Calculated properties

[DFT-PBEsol] SnAl₃IrY₃Ge (P3), neutral yttrium vacancy defect, simulation box of 27 atoms: density of states within about 0.4 eV of the Fermi energy = 0.301 states/eV per atom
[r2SCAN+D3(BJ)] SiSe₂ (P4̄m2), atomically thin sheet, 2 layers thick: IP = 5.08 eV
[rVV10] ReZrS₄ (C2/m), atomically thin sheet, 3 layers thick: vacuum work function = 5.90 eV
[PBEsol+SOC] Zr2V3Al (R-3m), neutral V vacancy, 24-atom cell, from the pure elements: defect formation energy = 1.72 eV